{"compound": "hexagonal LaSeF (lanthanum fluoride selenide)", "space_group": "P6_3/mmc", "system": "(10-11) face, outermost layer half a plane of Se, subsurface F", "method": "r2SCAN", "occupied surface-state energy relative to the VBM [eV]": 0.20, "tensile surface stress τ averaged over in-plane directions [N/m]": 1.9}
{"compound": "(010)-oriented alpha-cobalt metavanadate surface", "space_group": "C2/m", "system": "outermost layer half a plane of CoV2O6, subsurface CoV2O6", "method": "r2SCAN+U", "occupied surface-state energy relative to the VBM [eV]": 0.21, "tensile surface stress τ averaged over in-plane directions [N/m]": 0.3}
{"compound": "monoclinic LiNb3O8 (lithium triniobate)", "space_group": "P2_1/c", "system": "(101) face, outermost layer 4 O, subsurface 4 O and LiNb3", "method": "r2SCAN", "occupied surface-state energy relative to the VBM [eV]": 0.49, "offset of the empty surface band minimum below the bulk CBM [eV]": 0.25, "tensile surface stress τ averaged over in-plane directions [N/m]": -0.8}
{"compound": "(101)-oriented monoclinic FeIn3Ti2O10 surface", "space_group": "P2_1", "system": "outermost layer O, subsurface 2 O", "method": "r2SCAN+U", "occupied surface-state energy relative to the VBM [eV]": 0.33, "tensile surface stress τ averaged over in-plane directions [N/m]": 1.0}
{"compound": "BaAl4S7", "space_group": "Pmn21", "system": "(010) surface, ending in Ba (out of BaS3) over 3 S (out of BaS3) and 2 Al", "method": "r2SCAN", "occupied surface-state energy relative to the VBM [eV]": 0.11, "offset of the empty surface band minimum below the bulk CBM [eV]": 0.28, "tensile surface stress τ averaged over in-plane directions [N/m]": -0.6}
{"compound": "(110)-oriented orthorhombic MgZr2O5 surface", "space_group": "Cmcm", "system": "outermost layer 2 O, subsurface O", "method": "r2SCAN", "occupied surface-state energy relative to the VBM [eV]": 0.30, "tensile surface stress τ averaged over in-plane directions [N/m]": 1.3}
{"compound": "triclinic CaMgP2O7 (calcium magnesium pyrophosphate)", "space_group": "P-1", "system": "(100) face, outermost layer O, subsurface O", "method": "r2SCAN", "occupied surface-state energy relative to the VBM [eV]": 0.80, "tensile surface stress τ averaged over in-plane directions [N/m]": 1.2}
{"compound": "(001)-oriented tetragonal Mg4TeSe2S surface", "space_group": "P-4m2", "system": "outermost layer half a plane of Te, subsurface Mg", "method": "r2SCAN+rVV10", "occupied surface-state energy relative to the VBM [eV]": 1.09, "tensile surface stress τ averaged over in-plane directions [N/m]": 0.8}
{"compound": "(10-1)-oriented double perovskite calcium orthotellurate surface", "system": "outermost layer O, subsurface O, O and Ca", "method": "r2SCAN", "occupied surface-state energy relative to the VBM [eV]": 1.14, "offset of the empty surface band minimum below the bulk CBM [eV]": 1.05, "tensile surface stress τ averaged over in-plane directions [N/m]": 2.1}
{"compound": "(110)-oriented cubic PtIn6Ga2O8 surface", "space_group": "Fm-3m", "system": "outermost layer half a plane of In, subsurface 2 O", "method": "r2SCAN", "occupied surface-state energy relative to the VBM [eV]": 0.32, "tensile surface stress τ averaged over in-plane directions [N/m]": -0.1}
{"compound": "RbMnCl3", "space_group": "Pm-3m", "system": "(210) surface, ending in half a plane of RbCl over MnCl2", "method": "r2SCAN+U", "occupied surface-state energy relative to the VBM [eV]": 0.39, "tensile surface stress τ averaged over in-plane directions [N/m]": -0.1}
{"compound": "(001)-oriented orthorhombic Ba3BPS7 surface", "space_group": "Pnma", "system": "outermost layer 2 S, subsurface P", "method": "r2SCAN+rVV10", "occupied surface-state energy relative to the VBM [eV]": 0.13, "tensile surface stress τ averaged over in-plane directions [N/m]": 0.1}